Computed values

With RPBE on r2SCAN geometries, we obtain for slip by 1/3[-1-123] on (11-22) in Mg (P63/mmc) (remark: not checked against measurements) an unstable SFE with both in-plane and out-of-plane relaxation of 369 mJ/m².
With HSE06 on r2SCAN geometries, we obtain for 1/6[11-2](111) slip in indium phosphide (InP) (F-43m, cubic) (glide set, free-electron concentration of 10×10²⁰ cm⁻³) (remark: not checked against measurements) an unstable stacking fault energy γ_usf with relaxation only normal to the slip plane of 1090 mJ/m² and a GSFE at full slip (normal relaxation only) of 18.8 mJ/m².
Calculations on 1/2[1-10](111) slip in indium antimonide (InSb) (F-43m, cubic) (shuffle set, 3% compressive strain normal to the slip plane, including work against the constant normal stress) with HSE06 on r2SCAN geometries (remark: not checked against measurements; the cell has little or no gap) yield an unstable stacking fault energy γ_usf with relaxation only normal to the slip plane of 765 mJ/m².
Calculations on 1/2[1-10](111) slip in gallium antimonide (GaSb) (F-43m, cubic) (on the shuffle plane, hole density nh = 2×10²⁰ /cm³ (free carriers)) with HSE06 on r2SCAN geometries (remark: not checked against measurements; the cell has little or no gap) yield an unstable SFE with both in-plane and out-of-plane relaxation of 1011 mJ/m².